Simulation summary

- CH3/α-cristobalite SiO2(101), surface groups: 2.4 OSiMe3 nm⁻² + 2.4 OH nm⁻², undissociated, 0.61 molecules/nm²: ωB97M-V//r2SCAN+rVV10 (remark: not checked against measurements; distant slab atoms move, so it may depend on the cell's size; one of several forms of this termination; at best metastable, as a reacted form is lower in r2SCAN+rVV10) adsorption energy (negative if bound) -0.27 eV